Computed values

When BeTe (space group F-43m) is calculated with OFR2, the elastic stiffness c33 is 97.9 GPa, the elastic stiffness c44 is 49.4 GPa and the elastic stiffness c66 is 49.4 GPa.
When α-cobalt orthosilicate is calculated with r²SCANh, the elastic stiffness c33 is 315 GPa, the elastic stiffness c44 is 69.5 GPa and the elastic stiffness c66 is 55.3 GPa.
When fcc copper is calculated with MS2, the elastic stiffness c33 is 210 GPa, the elastic stiffness c44 is 96.1 GPa and the elastic stiffness c66 is 96.1 GPa. Experiment gives it a C44 of 75.4 GPa (fcc) and a C66 of 75.2 GPa (single crystal).
When CsCl-type ruthenium aluminide is calculated with PBE+D3, the elastic stiffness c33 is 343 GPa, the elastic stiffness c44 is 138 GPa and the elastic stiffness c66 is 138 GPa.